Task: estimate the PBEsol+U result for BaO6SrTi2 in P4/mmm, no. 123 (-3% (110) biaxial strain).
Answer: calculated band gap 2.10 eV
Experiment gives Ba0.5Sr0.5TiO3 (alloy, Pm-3m) an optical gap of 3.96 eV (film).

Q: What does PBEsol give for Ti3VO6 in Pm (-2% uniaxial strain along [010])?
A: The density of states within about 0.2 eV of the Fermi level is 0.460 states/eV per atom, the largest spin moment on one atom is 0.076 μB, the energy relative to the unstrained cell is 3.904 meV/atom and the uniaxial stress, positive in tension is -5.498 GPa.